Computed values

DFT (r2SCAN) gives Cd3Be2S4Te (R3m) a formation enthalpy of -0.7 eV/atom.
DFT (PBEsol) gives aluminum monoselenide (AlSe) (Fm-3m) a formation enthalpy of -0.5 eV/atom.